Q: What does r2SCAN+U give for NiPd2O5 (space group P21/c)?
A: The enthalpy of formation is -0.7 eV/atom.

Q: What does r²SCAN give for Ta3B (space group Pmmn)?
A: The enthalpy of formation is -0.4 eV/atom.

Task: estimate the r2SCAN+rVV10 result for K2Hg3Sn2 (space group R-3m).
Answer: enthalpy of formation -0.1 eV/atom

Q: What does r²SCAN give for Ba$_5$Ru$_2$O$_9$(O$_2$) (space group C2/c, No. 15)?
A: The enthalpy of formation is -2.3 eV/atom.

Q: What does r²SCAN give for LaHf$_4$Mo$_2$ (space group P3, No. 143)?
A: The enthalpy of formation is 0.0 eV/atom.

Task: estimate the r2SCAN+rVV10 result for RuPd$_3$P$_5$ (space group Cc, No. 9).
Answer: enthalpy of formation -0.5 eV/atom

Task: estimate the r²SCAN result for Cr$_4$InGeC$_2$ (space group P6$_3$/mmc, No. 194).
Answer: enthalpy of formation 0.0 eV/atom

Task: estimate the r2SCAN+rVV10 result for NbNi3Se5 (space group P4/mmm).
Answer: enthalpy of formation -0.4 eV/atom